{"compound": "Mg₂GeSiN₄", "space_group": "Pc", "system": "at a pressure of 2.5 GPa", "method": "PBEsol", "lowest Γ-point phonon frequency excluding acoustic modes (imaginary reported as negative) [1/cm]": 167.7, "average ε∞": 4.687, "isotropically averaged refractive index n(λ → ∞)": 2.165}
{"compound": "GaI3", "system": "sheet", "method": "r2SCAN", "lowest Γ-point phonon frequency excluding acoustic modes (imaginary reported as negative) [1/cm]": 44.85}
{"compound": "ScPb₂PSe₆", "space_group": "Fm3̄m", "method": "PET-MAD-S 1.6 (machine-learned potential)", "lowest Γ-point phonon frequency excluding acoustic modes (imaginary reported as negative) [1/cm]": -109.3}
{"compound": "MnCoC₂O₆", "space_group": "R3̄", "method": "PET-OMat-S (machine-learned potential)", "lowest Γ-point phonon frequency excluding acoustic modes (imaginary reported as negative) [1/cm]": 170.8}